DFT results

monoclinic Hf1 O4 Zr1 (space group P2₁/m) was studied in SevenNet-l3i5+D3(BJ) (machine-learned potential), where its volume equals 11.3 Å³ per atom. The (001) facet of orthorhombic Hf2 Mg1 O5 (space group Cmcm) (10.4 Å thick film) was studied in rSCAN, where its calculated band gap equals 4.13 eV.